{"compound": "Nd₃GaO₆", "space_group": "Cmc2₁", "method": "HSE06", "remark": "4f levels left out", "computed direct band gap [eV]": 5.45}
{"compound": "BaAlBO4", "space_group": "Pna21", "method": "r²SCAN", "density ρ [g/cm³]": 4.50, "E_compound − E_competing phases [meV/atom]": 32, "cohesive energy (E_coh) [eV/atom]": 6.39}